According to DFT-r2SCAN, Al₂Ge₂O₇ in C2/m has an effective mass of electrons of 0.37 m₀.
At the r2SCAN+U+rVV10 level, MnMgTl₂Cl₆ in P2₁/c shows an average Bader charge of Tl of 0.79 e, an average Bader charge of Mg of 1.74 e, an average Bader charge of Mn of 1.48 e and an average Bader charge of Cl of -0.80 e.
At the r2SCAN+rVV10 level, EuCs₂Br₂Cl₂ in I4/mmm shows a μ_Eu of 6.83 μ_B.
At the DFT-r2SCAN level, RhMn₂Hf₃ in P4/mmm shows a volume-specific absorption cross-section σ_abs/V of a small sphere in H₂O (400–700 nm) of 11 μm²/μm³ and a volume-specific absorption cross-section σ_abs/V of a small sphere in H₂O (700–1350 nm) of 4.8 μm²/μm³.
According to DFT-r2SCAN, Ga₂RhRu in Fm-3m has a bare plasma frequency ωpl of 6.31 eV, a √⟨v_F²⟩ of 9.10 ×10⁵ m/s and a bulk resistivity × electron mean free path of 11.3 ×10⁻¹⁶ Ω m².
At the DFT-r2SCAN level, SrY2S4 in Pnma shows an average Bader volume of Sr of 18.9 Å3, an average Bader volume of Y of 14.5 Å3 and an average Bader volume of S of 31.1 Å3.
At the r2SCAN+rVV10 level, ordered CdSe₀.₅S₀.₅ in I-42d shows a pressure coefficient of the band gap dE_g/dP of 39.1 meV/GPa, a calculated volume deformation potential of the band gap aV of -2.29 eV, a calculated dE_g^dir/d ln V of -2.29 eV and a bulk modulus (K) of 58.5 GPa.
According to DFT-r2SCAN, Y3ZnIn3 in C2/m has an average Bader charge of Y of 1.56 e, an average Bader charge of Zn of -0.67 e and an average Bader charge of In of -1.34 e.
At the DFT-r2SCAN level, IrMgO₄ in P2₁/c shows a stiffness coefficient c11 of 243 GPa, a stiffness coefficient c12 of 139 GPa, a stiffness coefficient c13 of 98.2 GPa, a stiffness coefficient c22 of 215 GPa, a stiffness coefficient c23 of 139 GPa and a stiffness coefficient c33 of 302 GPa.
At the DFT-r2SCAN level, TaZnO₃ in P-1 shows a stiffness coefficient c11 of 267 GPa, a stiffness coefficient c12 of 105 GPa, a stiffness coefficient c13 of 129 GPa, a stiffness coefficient c22 of 284 GPa, a stiffness coefficient c23 of 102 GPa and a stiffness coefficient c33 of 258 GPa.
According to DFT-r2SCAN, PuCuCaS₃ in Cmcm has a magnitude of the Cu quadrupole coupling constant of 5.49 MHz and a highest NQR transition frequency for Cu of 3.10 MHz.
According to DFT-r2SCAN, Ga₂Zn₄Ag₅ in C2/m has an unscreened Drude plasma frequency ħω_p of 6.97 eV, a minimum unscreened plasma energy over polarizations of 6.39 eV, a lowest plasmon frequency of 10.16 eV, a −ε1/ε2 at 633 nm of 1.2, a solar absorptance αs (opaque) of 20 % and a light transmittance τv of a 10 nm layer of 19 %.